Calculated properties

monoclinic HfO2 (space group P21/c), N on O's site next to interstitial Li, in its lowest form at each charge by r2SCAN (remark: the pair may not be bound; not checked against measurements) → relaxation volume of the defect with charge +2, electron chemical potential at the VBM 5.9 Å3, charge-state +2 relaxation volume, Fermi level pinned to the conduction band edge 7.6 Å3, strain derivative of the defect formation energy, dE_f/dε, for biaxial tension in the (001) plane, q = +2, EF at the VBM -67 meV/%, dE_f/dε (uniaxial stress ∥ [100], tensile ε > 0, q = +2, EF = E_VBM) 8 meV/%
3C-silicon carbide, B_C-B_C pair, ground-state structure at each charge state q by DD-r²SCAN (remark: not checked against measurements) → relaxation volume of the defect with charge -1, electron chemical potential at the VBM 9.9 Å3, charge-state -1 relaxation volume, Fermi level pinned to the conduction band edge 10.2 Å3, lowest (most negative or least positive) strain derivative of the formation energy among defect orientations, (001) biaxial tension, charge state -1, Fermi level at the valence band maximum -229 meV/%, maximum dE_f/dε over defect orientations for biaxial tensile strain in the (001) plane, q = -1, EF at the VBM -127 meV/%, rate of change of the formation energy with uniaxial-stress tensile strain along [110], q = -1, Fermi energy at the valence band edge, lowest value over orientations -126 meV/%, maximum strain derivative of the defect formation energy over orientations, uniaxial tension along [110], charge state -1, Fermi level at the VBM -9 meV/%
silicon, Ga_Si-Cuᵢ pair, ground-state structure at each charge state q by DD-r²SCAN → relaxation volume in charge state 0 7.6 Å3, slope of the defect formation energy versus biaxial strain in the (001) plane (tensile positive) for charge state 0 -60 meV/%, strain derivative of the defect formation energy for uniaxial stress along [110] (tensile strain positive), charge state 0, minimum over defect orientations -32 meV/%, strain sensitivity of the defect formation energy under [110] uniaxial tensile stress, signed maximum over orientations (q = 0) -24 meV/%
aluminum nitride, O_N-Vac_Al pair, ground-state structure at each charge state q by DD-r²SCAN (remark: not checked against measurements) → relaxation volume of the defect with charge -2, electron chemical potential at the VBM 3.5 Å3, charge-state -2 relaxation volume, Fermi level pinned to the conduction band edge -10.6 Å3, strain derivative of the defect formation energy, dE_f/dε, for biaxial tension in the (001) plane, q = -2, EF at the VBM -340 meV/%, rate of change of the formation energy with uniaxial-stress tensile strain along [100], q = -2, Fermi energy at the valence band edge, lowest value over orientations -127 meV/%, maximum strain derivative of the defect formation energy over orientations, uniaxial tension along [100], charge state -2, Fermi level at the VBM -109 meV/%